First-principles data

Within HSE06 on r²SCAN geometries, an O atom (bonded to 2 Ga and 2 Zn; to 2 Ga and 1 Zn without the defect; 3.00 Å from the defect) at an O vacancy (charge +2; the missing O was bonded to 2 Ga and 1 Zn; nearest metals Ga at 2.0 Å, Ga at 2.1 Å, Zn at 2.1 Å, Ga at 2.2 Å and Ga at 3.2 Å) in amorphous Ga-Zn mixed oxide with a molar Ga-to-Zn ratio of 1:1 (remark: such values missed their lab check; a learned potential made the glass; includes a lasting rearrangement of the glass) is found to have a ¹⁷O quadrupole coupling constant (C_Q) of 3.58 MHz.
An O atom (bonded to 3 Ga; 2.63 Å from the defect) at an O vacancy (charge 0; the missing O was bonded to 3 Ga; nearest metals Ga at 1.4 Å, Ga at 1.7 Å, Ga at 2.0 Å, Ga at 3.3 Å and Ga at 3.7 Å) in amorphous oxide with a metal composition of In:Ga:Zn = 1:4:1 was studied in LAK on r²SCAN geometries (remark: such values missed their lab check; a learned potential made the glass; includes a lasting rearrangement of the glass), where its ¹⁷O quadrupole coupling constant (C_Q) equals 4.45 MHz.
Within r²SCAN, an O atom (bonded to 1 In and 2 Ga; 3.25 Å from the defect) at an O vacancy (charge 0; the missing O was bonded to 1 In and 2 Ga; nearest metals Ga at 1.5 Å, In at 1.9 Å, Ga at 2.2 Å, Ga at 3.4 Å and Ga at 3.5 Å) in amorphous In-Ga-Zn oxide (In:Ga:Zn = 3:2:1) (remark: such values missed their lab check; a learned potential made the glass) is found to have a ¹⁷O quadrupole coupling constant (C_Q) of 5.06 MHz and a quadrupolar asymmetry parameter η_Q of 0.47.
Within HSE06 on r²SCAN geometries, an O atom (bonded to 3 Ga; 3.35 Å from the defect) at interstitial H (charge +1; as a hydroxyl; nearest metals Ga at 2.4 Å, Ga at 2.5 Å, Ga at 2.9 Å, Ga at 3.1 Å and Zn at 3.3 Å) in amorphous Ga-Zn oxide (Ga:Zn = 5:1) (remark: such values missed their lab check; a learned potential made the glass; the sign means little, as η is near 1) is found to have a ¹⁷O quadrupole coupling constant (C_Q) of 4.38 MHz.
An O atom (bonded to 2 In and 1 Ga; 2.94 Å from the defect) at an O vacancy holding one H (charge -1; as H on metal; the missing O was bonded to 2 In and 1 Ga; nearest metals Ga at 1.6 Å, In at 2.4 Å, In at 2.5 Å, Ga at 3.2 Å and Ga at 3.4 Å) in amorphous In-Ga oxide (In:Ga = 1:2) was studied in LAK on r²SCAN geometries (remark: such values missed their lab check; a learned potential made the glass; metals trap two of the electrons, and in HSE06 such forms are almost never as stable as charge +1; includes a lasting rearrangement of the glass), where its ¹⁷O quadrupole coupling constant (C_Q) equals 4.65 MHz.
Within r²SCAN, an O atom (bonded to 1 In and 2 Ga at 1.85 to 2.11 Å) in amorphous In-Ga oxide (In:Ga = 1:5) (defect-free, quenched sample 5) (remark: such values missed their lab check; a learned potential made the glass) is found to have a ¹⁷O quadrupole coupling constant (C_Q) of 4.87 MHz and a quadrupolar asymmetry parameter η_Q of 0.43.
An O atom (bonded to 2 Ga and 1 Zn at 1.82 to 1.98 Å) (the higher in coupling of 2 such) in amorphous Ga-Zn mixed oxide with a molar Ga-to-Zn ratio of 2:1 (no defects, quench #3) was studied in r²SCAN (remark: such values missed their lab check; a learned potential made the glass), where its ¹⁷O quadrupole coupling constant (C_Q) equals 5.33 MHz and its quadrupolar asymmetry parameter η_Q equals 0.21.
Within HSE06 on r²SCAN geometries, an O atom (bonded to 1 In and 2 Zn at 1.90 to 2.07 Å) in amorphous oxide with a metal composition of In:Ga:Zn = 2:3:1 (no defects, quench #8) (remark: such values missed their lab check; a learned potential made the glass) is found to have a ¹⁷O quadrupole coupling constant (C_Q) of 5.89 MHz.
Within HSE06 on r²SCAN geometries, an O atom (bonded to 3 Ga; 2.71 Å from the defect) at interstitial H (charge -1; as a hydroxyl; nearest metals Ga at 2.5 Å, Ga at 2.6 Å, Ga at 2.9 Å, Ga at 3.2 Å and Ga at 3.2 Å) in amorphous form of Ga2O3 (remark: such values missed their lab check; a learned potential made the glass; it may ionize in a larger cell; metals trap two of the electrons) is found to have a ¹⁷O quadrupole coupling constant (C_Q) of 5.77 MHz.
Within HSE06 on r²SCAN geometries, an O atom (bonded to 1 In and 3 Zn; 3.63 Å from the defect) at an O vacancy (charge +2; the missing O was bonded to 2 In and 1 Zn; nearest metals Zn at 1.5 Å, In at 2.1 Å, Zn at 2.7 Å, In at 2.9 Å and Zn at 3.1 Å) in amorphous In-Zn mixed oxide with a molar In-to-Zn ratio of 2:1 (remark: such values missed their lab check; a learned potential made the glass) is found to have a ¹⁷O quadrupole coupling constant (C_Q) of -2.31 MHz.
Within HSE06 on r²SCAN geometries, an O atom (bonded to 1 In and 2 Ga; 3.07 Å from the defect) at an O vacancy holding one H (charge +1; as H on metal; the missing O was bonded to 2 In and 2 Ga; nearest metals Ga at 2.1 Å, In at 2.2 Å, Ga at 2.4 Å, In at 2.9 Å and In at 3.4 Å) in amorphous In-Ga mixed oxide with a molar In-to-Ga ratio of 1:1 (remark: such values missed their lab check; a learned potential made the glass; the structure isn't a minimum in HSE06) is found to have a ¹⁷O quadrupole coupling constant (C_Q) of 5.29 MHz.
An O atom (bonded to 4 In; 2.91 Å from the defect) at interstitial H (charge -1; as H on metal; nearest metals In at 1.8 Å, In at 1.9 Å, Ga at 2.8 Å, In at 3.1 Å and In at 3.4 Å) in amorphous In-Ga oxide (In:Ga = 3:1) was studied in HSE06 on r²SCAN geometries (remark: such values missed their lab check; a learned potential made the glass; usually not the lowest form at this charge), where its ¹⁷O quadrupole coupling constant (C_Q) equals 2.67 MHz.